Na<sub>2</sub>MnO<sub>3</sub> (space group C2/m, No. 12) was studied in PET-OMat-S (machine-learned potential) (remark: not the ground state), where its average volume per atom equals 10.9 A^3/atom.
Ba<sub>2</sub>LaTaO<sub>6</sub> (space group R-3, No. 148) (-1.5% axial strain in the [0001] direction) was studied in HSE06@PBE, where its calculated E<sub>gap</sub> equals 5.28 eV.